DFT results

MS2 run on GeMgP2 (space group Pna21) (remark: doubtful: it includes the strain energy of another functional's geometry) finished: formation energy = -0.38 eV per atom
GGA-PBEsol run on Pb3SeTe2 (space group I4/mmm) finished: formation energy = -0.41 eV per atom
GGA-PBE run on AlErFeIn3 (space group P-1) finished: formation energy = -0.07 eV per atom
r²SCAN run on Mn3NPd (space group P-4m2) (remark: doubtful: it includes the strain energy of another functional's geometry) finished: formation energy = -0.56 eV per atom